Compound, Space group, Theory, Bulk modulus [GPa]
BaGa2SnS6, C2/c, r2SCAN+rVV10, 53